Calculated properties

compound, symmetry, system, theory, remark, result
H-terminated Si0.5Ge0.5(100)-(2×1) (one H per dimer atom), -, "O atom (in CH3O; bonded to C, and to Si of the surface) of reacted HCHO (turned into CH3O (with H from the slab, on Si)), areal coverage of 0.82 per square nanometer", PBEsol ΔSCF on r2SCAN+rVV10 geometries, not checked against measurements; one random arrangement of the alloy; other products may be lower, core-level O 1s binding-energy shift (relative to O bonded to C in gaseous HCHO) -3.14 eV
single Ni adatom at a type-A step edge (square microfacet) of Ir(111), -, -, RPBE, the same calculation in r2SCAN+rVV10 missed its lab check on barriers; functionals disagree on its spin, "hopping barrier on the upper terrace 0.186 eV; hopping barrier along the step's foot 0.753 eV; barrier for descending the step by a hop, from its upper edge 0.347 eV; Ehrlich-Schwoebel barrier by a hop (descent saddle less terrace saddle) 0.040 eV; barrier for descending the step by exchange, from its upper edge 0.976 eV; Ehrlich-Schwoebel barrier by exchange (descent saddle less terrace saddle) 0.668 eV"
gas-phase dissociative ionization e⁻ + NbCl5(NHMe2) → NbCl5⁺ + HNMe2 + 2 e⁻, -, -, PBE0-D3(BJ)//ωB97X-D3(BJ), not checked against measurements, thermochemical threshold energy at 0 K 11.20 eV
amorphous In-Ga oxide (In:Ga = 1:2), -, "O atom (neighbours Ga at 1.90 Å (which has 4 O), In at 2.08 Å (7 O), In at 2.25 Å (6 O), In at 2.28 Å (6 O)), defect-free, quenched sample 7, 1 eV broadening, energy scale calibrated to ZnO's measured peak", r2SCAN with a full core hole, not checked against measurements; a learned potential made the glass, peak cross-section of the O K-edge absorption (1st of 2 peaks) 1.40 Mb; peak cross-section of the O K-edge absorption (2nd of 2 peaks) 0.99 Mb
phosphorus interstitial in the subsurface region of Rh(100), -, "1.7 P atoms/nm², lowest-energy site 2.15–4.3 Å below the surface", BEEF-vdW on rescaled rev-vdW-DF2 geometries, the same calculation in rev-vdW-DF2 missed its lab check on pure metals; a host atom moved far off its site, "absorption energy (P taken from gaseous PH3 minus 3/2 H2, negative if exothermic) 0.04 eV; energy relative to P on the surface 2.74 eV"
cubic ScAl, "Pm-3m, no. 221", "Ar_i, argon pressure of 1 bar, provided no compound is formed", PBEsol on rescaled r2SCAN geometries, not checked against measurements, log10 of the solubility in Ar atoms per host atom (100 °C) -101.7; log10 of the solubility in Ar atoms per host atom (400 °C) -59.4; log10 of the solubility in Ar atoms per host atom (800 °C) -39.7
α-cristobalite SiO2(101) with 4.9 single silanols per nm², -, "band of the O-H stretch of OH bonded to Hf and Si (one mode per cell) at the reacting site after the step O-HfCl(OH)2* + H2O → O-Hf(OH)3* + HCl (earlier: HfCl4 binds at O-H and loses Cl as HCl, then H2O replaces the grafted group's Cl with OH, releasing HCl (twice)), 1.6 nm² cell", r2SCAN+rVV10, the product may have lower forms, mean length of the stretching bonds 0.969 Å; Cartesian force constant between the bond's two atoms (along the bond) 46.2 eV/Å²
am-HfO2 with a surface F concentration of 6.7 at./nm², -, "F atom (bonded to C; one of 2 alike) of intact adsorbed CHF3, areal coverage of 0.84 per square nanometer", HSE06 ΔSCF on r2SCAN+rVV10 geometries, "its lab check passed, but had no case like this; one small patch, and a learned potential made the glass; the surface is metastable, as it has a lower form", "core-level F 1s binding energy (from the vacuum level of the adsorbate-free surface, calibrated to one measured line) 694.52 eV"
amorphous gallium zinc oxide with an atomic Ga:Zn ratio of 2:1, -, "O atom (bonded to 2 Ga and 1 Zn; 2.62 Å from the defect) at interstitial H (charge -1; as H on metal; nearest metals Ga at 1.6 Å, Ga at 2.5 Å, Zn at 2.6 Å, Ga at 2.9 Å and Ga at 3.1 Å)", LAK on r2SCAN geometries, such values missed their lab check; a learned potential made the glass; usually not the lowest form at this charge, quadrupole coupling C_Q of ¹⁷O 5.22 MHz
"amorphous multicomponent oxide with In, Ga and Zn cations in a mole ratio of 1:2:1", -, "Zn atom (bonded to 5 O; to 6 O without the defect; 2.65 Å from the defect) at an O vacancy (charge +2; the missing O was bonded to 2 Ga and 1 Zn; nearest metals Ga at 2.5 Å, Zn at 2.7 Å, Ga at 2.7 Å, Ga at 2.9 Å and Ga at 3.1 Å)", LAK on r2SCAN geometries, such values missed their lab check; a learned potential made the glass, quadrupole coupling C_Q of ⁶⁷Zn -19.5 MHz
IrSi, Pnma, "dissolved K, rich limits set by the pure elements or spontaneous vacancies, ignoring other compounds", optB86b-vdW on r2SCAN geometries, the same calculation in r2SCAN missed its lab check; may not be converged with the cell's size; this route is in doubt, "equilibrium activation energy of diffusion by Si vacancies, from its most stable site (Ir-rich) 2.46 eV; equilibrium activation energy of diffusion by Si vacancies, from its most stable site (Si-rich) 5.80 eV"
4H-silicon carbide, -, "Mg_Si–Si_C, 4H polytype, charge +1, spin 1/2, on the hexagonal site of Si and the quasi-cubic site of C, about Cs symmetry, nucleus: Si with 3 Si at 2.30 to 2.47 Å, 2 C at 2.31 to 2.33 Å and 1 Mg at 2.46 Å, part of the defect and with the most spin", HSE, this charge is never the stable one; the isotropic part lacks core polarization, isotropic ²⁹Si hyperfine coupling a 58.2 MHz; axial ²⁹Si hyperfine coupling b (A∥ = a + 2b) -22.2 MHz
extra Sb atom in PSG with P:Si = 1:8, -, "net charge 0, mean of the cells", r²SCAN, the glass is a bond-switching model, Bader charge of Sb (at the start of migration) 0.98 e; net spin moment (at the start of migration) 1.7 μB; distance from Sb to its nearest atom (at the start of migration) 2.42 Å; strain energy of the glass (at the start of migration) 4.18 eV
bare AlN(10-10) surface, -, "ordered monolayer of the thiol C6HF5S (R-SH → RS* + H*, R = pentafluorophenyl, H* on a surface anion), molecular coverage 2.59 nm⁻², 2 per periodic cell", optB88-vdW on rev-vdW-DF2 geometries, not checked against measurements, "reaction energy per molecule (from the uncoated surface and the gas, negative if favourable) -3.77 eV"
"bare cubic TaN(100), distorted", -, "etch step CH3F(g) → CH3 (on 1 Ta) + F (on 1 Ta) (CH3F breaking its C-F bond), simulation cell with a 1.54 nm² cross-section parallel to the surface", RPBE//r2SCAN+rVV10, not checked against measurements; its electronic state is in doubt; the ideal slab's distortion is peculiar to this cell, activation barrier (from the adsorbed state) 0.44 eV; transition-state energy (relative to the separated reactants) 0.84 eV; reverse barrier 3.16 eV; overall barrier (largest rise from any state to a later one) 0.84 eV
"amorphous multicomponent oxide with In, Ga and Zn cations in a mole ratio of 1:4:1", -, "O atom (bonded to 2 Ga and 2 Zn at 1.88 to 2.15 Å), quenched structure 7, no defects", r²SCAN, such values missed their lab check; a learned potential made the glass, quadrupole coupling C_Q of ¹⁷O -1.56 MHz; field-gradient asymmetry η 0.67